First-principles data

europium copper arsenide (EuCuAs) [P63/mmc, #194] by DFT (r2SCAN) -> field gradient Vzz (Eu) -2.86 ×10²¹ V/m², field gradient's asymmetry (Eu) 0.00, quadrupole coupling size (Eu) 62.4 MHz, highest NQR line (Eu) 18.7 MHz, field gradient Vzz (Cu) 8.34 ×10²¹ V/m², field gradient's asymmetry (Cu) 0.00
C8H8Br4 [P21/c] by r2SCAN+rVV10 -> mean Bader basin volume (C) 9.0 Å³, mean Bader basin volume (H) 6.2 Å³, mean Bader basin volume (Br) 34.2 Å³
hafnium selenide (HfSe) [I41md, #109] by DFT (r2SCAN) -> mean Bader charge (Hf) 1.37 e, mean Bader charge (Se) -1.37 e
K3TiO3(NH2) [P-1] by DFT (r2SCAN) -> nearest neighbours (N–H) 1.02 Å, nearest neighbours (Ti–O) 1.79 Å, nearest neighbours (K–O) 2.65 Å